Calculated properties

ordered Cd0.5Zn0.5Cl2 [C2/m]
functional: HSE06@PBE
calculated minimum direct band gap: 5.171 eV

CNTi2 [I4_1/amd], O incorporated on the N sublattice, 1/8 substitution
functional: DFT (r2SCAN)
lattice parameter along the a axis: 4.279 Å
lattice constant c: 8.609 Å
⟨d⟩ from the doped site to its 6 NNs: 2.209 Å
ΔV_atom/V_atom: 0.227 %

WC-type NbN [P-6m2], (11-20) surface, 8.9 Å film
functional: DFT (PBE)
mean NN distance: 2.159 Å
film thickness measured between the outermost atomic centers: 7.214 Å
closest atom–atom distance: 2.057 Å

CdHg2Zn2Te5 [Cm]
functional: Stillinger-Weber (force field)
volume per atom: 31.5 Å³ per atom